Q: What does EV93 give for the (010) surface of LiVF6 (C2/m) (10.8 Å film)?
A: The valence band maximum below the vacuum level is 9.07 eV.

Q: What does r²SCAN give for a neutral missing Sr atom (VSr) in Sr2Au3ZnGa4 (P-4m2) (40-atom simulation cell)?
A: The density of states within about 0.4 eV of the Fermi energy is 0.444 states/eV per atom.